Simulation summary

HISS + transition-state theory with a kT/h prefactor predicts that a Si dangling bond (backed by three Si) near the interface of HfO2/SiO2 on Si(001) (0.4 Å into the Si from interface 1, the upper (001) face of Si against SiO2, total charge +1, reaction: Si-H + H on an anion → bare Si + H2) (remark: one path at one site in one model; the reactants have a lower arrangement; the same calculation in HSE06 missed its lab check) has a base-10 logarithm of the zero-point-corrected forward rate in s⁻¹ at 125 °C of -1.5 and a base-10 logarithm of the zero-point-corrected forward rate in s⁻¹ at 400 °C of 4.6.
r2SCAN + transition-state theory gives V_O in a-In-Zn-O (In:Zn = 1:5) (150-atom cell, configuration 3) (remark: a learned potential made the glass; not checked against measurements; corrected for the glass's own relaxation; a lower path may be missing) a defect diffusivity at 100 °C in charge state +2, as log10(D in cm²/s) of -16.2, a defect diffusivity at 200 °C in charge state +2, as log10(D in cm²/s) of -13.1, a defect diffusivity at 300 °C in charge state +2, as log10(D in cm²/s) of -11.1 and a defect diffusivity at 400 °C in charge state +2, as log10(D in cm²/s) of -9.7.
LAK gives YRu2Si2 (space group I4/mmm) (remark: not checked against measurements) a resistivity–mean free path product for transport along a, constant-λ approximation of 15.7 ×10⁻¹⁶ Ω m², a ρλ along the c axis at constant λ of 9.88 ×10⁻¹⁶ Ω m² and a (ρ₀λ)_avg, average over transport directions, constant mean free path of 13.1 ×10⁻¹⁶ Ω m².
transition-state theory on r2SCAN+rVV10 predicts that the reaction Si-N + H2 → Si-H + H-N of one molecule with one Si-N bond in vitreous Si2N2O (one typical site, r(Si–N) = 1.69 Å, CN of attacked Si = 1 O + 3 N, CN of leaving N = 3 Si, θ(Si–N–Si) = 90°, 156° from the reacting bond) (remark: not checked against measurements; a learned potential made the glass; may be several orders of magnitude too high; the attacked bond doesn't fully break; no tunnelling or back reaction) has a common logarithm of the rate constant in s⁻¹ at T = 25 °C, given a molecule neighboring the bond of -29.4 and a log10 of the reaction rate per bond in s⁻¹ at 25 °C, in equilibrium with the gas at 1 bar of -42.0.